r2SCAN+rVV10 predicts that the etch step *SnF + HF(g) → *SnF-F + H (on 1 O) (HF splitting its H-F bond) on fluorinated rutile SnO2(110), with 4.7 terminal F and 4.7 bridging F per nm² (lateral cell size: 1.29 nm²) (remark: sensitive to the slab's thickness) has a length of the new Sn-F bond in the product of 1.96 Å.